When the (11-20) surface of LiGaS2 (space group P3m1) (7.6 Å film) is calculated with DFT-LDA, the VBM depth below vacuum is 6.13 eV.

We ran DFT-LDA on the (010) surface of AlH3 (space group Pnnm) (3.7 Å film) and found that its VBM depth below vacuum is 6.24 eV.

When a (110)-oriented 3C-CSi surface (space group F4̄3m) (H-passivated thin film, t = 9.3 Å) is calculated with DFT-LDA, the VBM depth below vacuum is 5.22 eV.

We ran PBE+D3(BJ) on a sheet of Ti2N2ClBr (space group R3m) (3 layers) (remark: doubtful) and found that its VBM depth below vacuum is 5.18 eV.

When the (11-20) surface of AlBNP (space group P3m1) (4.8 Å film) is calculated with rev-vdW-DF2, the VBM depth below vacuum is 5.67 eV.

We ran PBE+D3 on a (010)-oriented GeSe₂ surface (space group Fdd2) (21.3 Å thick film) and found that its VBM depth below vacuum is 5.78 eV.

We ran PBE+D3(BJ) on the (0001) surface of β-Si3N4 (space group P63/m) (7.3 Å film) and found that its VBM depth below vacuum is 5.97 eV.

We ran HSEsol on a (101) film of Sc2BiO4Br (about 7 Å thick (on the ordered crystal's own axes), with S for the outermost O) and found that its VBM depth below vacuum is 7.22 eV.

When a free-standing 2D crystal of GeO₃Si (space group R3̄) (2-layer stack) is calculated with HSE06@PBE, the VBM depth below vacuum is 6.14 eV.

When a free-standing 2D crystal of GaNbS₂Se₂ (space group Pm) (1 ML) is calculated with GGA-PBE (remark: doubtful), the VBM depth below vacuum is 5.42 eV.

We ran DFT-LDA on the (11-20) surface of CuPt-ordered In2AsSb (space group R3m) (4.4 Å film) and found that its VBM depth below vacuum is 5.11 eV.

When a (100)-oriented AuCl₄K surface (space group I4/mcm) (3.5 Å thick film) is calculated with PW91, the VBM depth below vacuum is 6.79 eV.

We ran rVV10 on a free-standing 2D crystal of AuHO₂ (space group Pmn2₁) (2-layer stack) and found that its VBM depth below vacuum is 6.68 eV.

We ran GGA-PBE on the (001) surface of karrooite (MgTi2O5) (space group Cmcm) (15.0 Å film) and found that its VBM depth below vacuum is 6.08 eV.

We ran r2SCAN meta-GGA on a (100)-oriented Ga₃PSb₂ surface (space group Imm2) (8.3 Å thick film) and found that its VBM depth below vacuum is 5.00 eV.

We ran r2SCAN meta-GGA on a (110)-oriented AlN surface (space group F4̄3m) (9.3 Å thick film) and found that its VBM depth below vacuum is 5.90 eV. When AlN (P63mc) is measured, the ionisation energy is 9.5 eV (air-exposed epitaxial film, unchanged after sputter and anneal, synchrotron ARUPS).